HSE06 run on A-La₂O₃, Sn at the La position (SnLa), total magnetization (μB): 0 for q = +1, 1 for q = 0, metastable minimum for q = 0 (remark: one charge is never the lowest (negative U); such energies were too low in their lab check) finished: vertical photoionization energy (electron release from charge 0) = 3.93 eV
r²SCAN run on o-HfO₂ (Pca2₁), W at the Hf position (WHf), M_tot = 3 μ_B at q = -1, M_tot = 2 μ_B at q = -2 (remark: one charge is never the lowest (negative U); such energies were too low in their lab check) finished: vertical photoionization energy (electron release from charge -2) = 2.04 eV, vertical emission energy if radiative (hole capture at charge -2) = 2.90 eV
DD-r2SCAN run on ordered Hf₀.₅Zr₀.₅O₂ (Pc), vacancy-Sc pair (VO–ScHf), O site, 2 Hf + 1 Zr neighbours at a mean 2.11 Å, net moment 1 μB at charge -2 and 0 μB at charge -3, metastable form at charge -2 (remark: the pair isn't bound at some charges; such values missed their lab check) finished: vertical photoionization energy (electron release from charge -3) = 1.66 eV
HISS run on monoclinic ZrO₂ (P2₁/c), Cd at the Zr position (CdZr), M_tot = 1 μ_B at q = +1, M_tot = 0 μ_B at q = 0 (remark: the same atoms are lower as another defect; the host also self-traps holes; such values missed their lab check) finished: vertical photoionization energy (hole release from charge +1) = 2.65 eV
r²SCAN run on bixbyite In₂O₃ (Ia-3), vacancy-Sn pair (VO–SnIn), In site in a shell of 6 O, mean radius 2.19 Å, charge states +3 and +2 with net moments of 0 μB and 1 μB respectively (remark: one charge is never the lowest (negative U); the pair isn't bound at some charges; such energies were too low in their lab check) finished: vertical photoionization energy (electron release from charge +2) = 0.79 eV
HISS run on 4H-SiC, Cl-C pair (ClC–CSi), on a hexagonal C lattice site and a quasi-cubic Si lattice site, total spin moment 1 μB in the 0 charge state and 0 μB in the -1 charge state (remark: the same atoms are lower as another defect; depends on the cell's size; such values missed their lab check) finished: vertical photoionization energy (electron release from charge -1) = 1.00 eV, vertical emission energy if radiative (hole capture at charge -1) = 2.68 eV
DD-r2SCAN run on beta-Ga₂O₃, vacancy-C pair (VO–CO), O sites: CN = 3 to Ga, d_avg = 1.91 Å, and CN = 4 to Ga, d_avg = 2.01 Å, M = 0 μB (q = 0), 1 μB (q = -1) (remark: one charge is never the lowest (negative U); such values missed their lab check) finished: vertical photoionization energy (electron release from charge -1) = 2.78 eV
r²SCAN run on rutile TiO₂ (P4₂/mnm), Tc at the Ti position (TcTi), M_tot = 3 μ_B at q = 0, M_tot = 2 μ_B at q = -1 (remark: one charge would lose its carrier to a band; depends on the cell's size; such energies were too low in their lab check) finished: vertical photoionization energy (electron release from charge -1) = 0.73 eV